Calculated properties

Crystal	Space group	System	Functional	Minimum optical phonon frequency ω_min at the Γ point (imaginary modes negative) [cm⁻¹]
TaP	P-6m2	+2.4% biaxial strain in the (0001) plane	PET-OMat-S (machine-learned potential)	326.5
tetragonal LuO₄Ta	P-4m2, tetragonal	pressure: 3 GPa	PET-OMat-S (machine-learned potential)	-136.8